Calculated properties

Calculations on URuB4(010) in Cmmm (film thickness 14.0 Å) with HSE06 yield a work function Φ of 3.3 eV.

Calculations on the (100) surface of LaAu2In2 in I4/mmm (4.4 Å film) with vdW-DF2 yield a work function Φ of 4.1 eV.

Calculations on the (010) surface of Y6GeTe3Se2 in C2/m (6.2 Å film) with WC yield a work function Φ of 2.6 eV.

With rev-vdW-DF2, we obtain for NbIr4Al5(101) in P4/mmm (film thickness 8.7 Å) a work function Φ of 4.5 eV.

Calculations on the (10-10) surface of Ru2Ir in P-3m1 (9.4 Å film) with LDA yield a work function Φ of 5.1 eV.

With r²SCAN, we obtain for CoPdSn2(10-10) in P-3m1 (film thickness 3.4 Å) (remark: doubtful) a work function Φ of 4.3 eV.

Calculations on ZrCoGa2(001) in Cmcm (film thickness 9.5 Å) with r²SCAN yield a work function Φ of 4.3 eV.

Calculations on Fe4Co4PtNi(010) in Amm2 (film thickness 7.2 Å) with PBEsol yield a work function Φ of 4.8 eV.

With PBEsol, we obtain for Nb2Mo2CN3(110) in P2/m (film thickness 5.1 Å) a work function Φ of 3.8 eV.

With LDA, we obtain for TaCu2Zn3(110) in P4/mmm (film thickness 8.0 Å) a work function Φ of 4.2 eV.

Calculations on MgSc5Se6(010) in C2/m (film thickness 11.5 Å) with r2SCAN+D3(BJ)-ATM yield a work function Φ of 3.0 eV.

Calculations on La2Rh(11-20) in R-3m (film thickness 10.6 Å) with PBEsol yield a work function Φ of 3.0 eV.

Calculations on Mg3PtAu2(101) in P4/mmm (film thickness 6.0 Å) with r²SCAN yield a work function Φ of 3.8 eV.

Calculations on ScPdAg(100) in I4mm (film thickness 8.5 Å) with PBEsol yield a work function Φ of 3.8 eV.

Calculations on the (110) surface of Mg2HfZn3 in P4/mmm (8.9 Å film) with r²SCAN yield a work function Φ of 3.9 eV.

With HISS, we obtain for the (100) surface of SnGe7C2 in I-4m2 (7.4 Å film) a work function Φ of 4.7 eV.

Calculations on the (101) surface of Ti5AlSn2 in I4/mcm (11.5 Å film) with PBEsol yield a work function Φ of 3.9 eV.

Calculations on the (001) surface of Hf6MnZn5 in Immm (20.5 Å film) with r²SCAN yield a work function Φ of 4.4 eV.

Calculations on ScNiP(100) in Pnma (film thickness 12.5 Å) with OFR2 yield a work function Φ of 4.5 eV.

With HSE06, we obtain for Sc2Rh4ZnSn(10-10) in R-3m (film thickness 5.1 Å) a work function Φ of 3.9 eV.

Calculations on LaCoPdSb2(110) in P4/nmm (film thickness 6.8 Å) with r2SCAN+rVV10 yield a work function Φ of 4.1 eV.

Calculations on HfNiSi3(100) in Cmmm (film thickness 5.8 Å) with HSE06 yield a work function Φ of 4.7 eV.

With LDA, we obtain for a (10-10) slab of Sr5Mg (thickness ≈ 12 Å, indexed as {11-20} in the underlying hexagonal cell, Ca substituted for the outermost Sr) a work function Φ of 1.4 eV.

Calculations on a (010) slab of NbMo4 (~9 Å thick ({110} of the parent cubic lattice)) with SG4 yield a work function Φ of 4.5 eV.

With HSE06, we obtain for CuPSe(001) in Pnma (film thickness 10.7 Å) a work function Φ of 5.3 eV.

With HSE03, we obtain for ZrS(100) in P4/nmm (film thickness 8.9 Å) a work function Φ of 3.2 eV.

With optB88-vdW, we obtain for a 2D sheet of WReSe3S (remark: doubtful) a work function Φ of 4.2 eV.

With LDA, we obtain for Ba3Ag4Sn2(110) in C2/m (film thickness 8.9 Å) a work function Φ of 3.6 eV.

Calculations on V2AlC(11-20) in R3m (film thickness 7.2 Å) with PBEsol yield a work function Φ of 3.7 eV.

With r²SCAN, we obtain for W6Ag(110) in C2/m (film thickness 8.1 Å) a work function Φ of 4.0 eV.

With PBEsol, we obtain for Hf5AlPb2(101) in I4/mcm (film thickness 12.3 Å) a work function Φ of 3.8 eV.

Calculations on V4Cr(10-11) in R-3m (film thickness 10.3 Å) with r²SCAN yield a work function Φ of 3.7 eV.